Calculated properties

[LDA] Al5InN6 (P31m), (10-10) surface, 4.8 Å film: ionization energy = 5.83 eV
[SCAN] Sc2GaAlN4(110) surface (P4/mmm, tetragonal), d_slab = 10.8 Å: ionization energy = 3.92 eV
[PBEsol] SiGe (Imm2, orthorhombic): lattice constant a = 3.926 Å, lattice constant b = 3.932 Å, lattice constant c = 16.67 Å
[PET-MAD-S 1.6 (machine-learned potential)] Ta3Zr3Sn2 (Pmm2): volume = 20.3 Å³/atom